Computed values

compound  symmetry  case  functional  remark  result
GaAlO3  R3m  under 1 GPa  rev-vdW-DF2  -  cell volume per atom 10 Å3/atom
In2Ga3P4Sb  R3m  -  DFT-HSE06  -  enthalpy of formation -0.3 eV atom⁻¹
CoNi5  P-6m2  -  DFT-r2SCAN  without LO-TO splitting  highest-frequency Γ mode without LO–TO splitting 302 cm-1
NaCuHgSnS4  I-4  -  DFT-PBEsol  -  cell volume per atom 23 Å3/atom